Task: estimate the r2SCAN+U and HSE06 result for Mo₂NaO₁₂P₃ in C2.
Answer: strongest infrared line 971 cm-1, strongest infrared line's intensity 2322 km/mol, total infrared intensity 22611 km/mol and highest polar longitudinal frequency 1250 cm-1

Task: estimate the r2SCAN+rVV10 and r2SCAN result for SiP (silicon phosphide) in R3̄m.
Answer: electron Frohlich coupling 0.076, electron polaron binding 4.7 meV, electron polaron mass 0.39 m_e, hole Frohlich coupling 0.091, hole polaron binding 5.7 meV and hole polaron mass 0.44 m_e

Q: What does HSE06 + SOC give for electrons in Hg(OH)F (mercury(II) hydroxide fluoride) in P2₁2₁2₁?
A: The highest power factor over relaxation time (300 K) is 3.2 ×10¹⁰ W/(m K² s), the highest power factor over relaxation time (600 K) is 8.9 ×10¹⁰ W/(m K² s) and the highest power factor over relaxation time (900 K) is 16 ×10¹⁰ W/(m K² s).

Task: estimate the r2SCAN meta-GGA result for Ba₂LaO₆Ru in C2/m (300 K).
Answer: lattice thermal conductivity (a) 1.7 W/(m K), lattice thermal conductivity (b) 1.5 W/(m K) and lattice thermal conductivity (c) 1.7 W/(m K)

Task: estimate the HSE06 + SOC result for electrons in IrBr₃ (iridium(III) bromide) in C2/m.
Answer: Seebeck coefficient at 300 K (doping 1e+18 per cm³) -666 μV/K, Seebeck coefficient at 300 K (doping 1e+19 per cm³) -469 μV/K, Seebeck coefficient at 300 K (doping 1e+20 per cm³) -280 μV/K and Seebeck coefficient at 300 K (doping 1e+21 per cm³) -125 μV/K

Q: What does r2SCAN + SOC give for holes in KCd(NO2)3 in R3?
A: The Seebeck coefficient at 600 K (doping 1e+18 per cm³) is 773 μV/K, the Seebeck coefficient at 600 K (doping 1e+19 per cm³) is 575 μV/K, the Seebeck coefficient at 600 K (doping 1e+20 per cm³) is 376 μV/K and the Seebeck coefficient at 600 K (doping 1e+21 per cm³) is 177 μV/K.

Q: What does r2SCAN meta-GGA give for AlOF (aluminum oxyfluoride) in Pnma (remark: without LO-TO splitting)?
A: The top optical phonon is 943 cm⁻¹.

Task: estimate the r2SCAN meta-GGA result for GeKNO in Pca2₁.
Answer: rms displacement along one axis at 298 K (K) 0.115 Å, rms displacement along one axis at 298 K (Ge) 0.066 Å, rms displacement along one axis at 298 K (O) 0.101 Å and rms displacement along one axis at 298 K (N) 0.083 Å